| formula | space group | case | functional | remark | result |
|---|---|---|---|---|---|
| InGaP2 | P3m1 | - | revTPSS | - | volume 23.0 Å³ per atom |
| HfZrSn$_2$O$_8$ (hafnium zirconium tin oxide) | Pmmm, #47 | - | HSE06+D3(BJ) | - | calculated band gap 3.43 eV |
| Mn3Co4 | R-3m | - | DFT-r2SCAN | doubtful: it includes the strain energy of another functional's geometry | energy of formation 0.46 eV per atom |
| ordered Sc$_{0.75}$In$_{0.25}$N | Pmmm, #47 | +4.5% shear, axes [100] and [010] | DFT-PBE | - | lowest optical phonon at the zone centre (negative if imaginary) 118.4 cm⁻¹ |
| HfZrMo2N4 | C2 | - | revPBE | - | density of states within about 0.4 eV of the Fermi level 0.366 states/eV per atom |
| AlGa$_2$P$_2$As | P3m1, #156 | -2% [1$\bar{1}$00] uniaxial strain | GW (G0W0 from PBE) | - | calculated smallest direct gap 2.317 eV |
| ordered W$_{0.75}$Mo$_{0.25}$O$_3$ | P4/mmm, #123 | +2.4% (110) biaxial strain | HSE06@PBE | - | calculated band gap 1.74 eV |
| intermetallic Au$_2$In$_6$Sn | P$\bar{3}$m1, #164 | -1.2% (0001) biaxial strain | DFT-PBEsol | - | mean in-plane stress, positive in tension -1.113 GPa |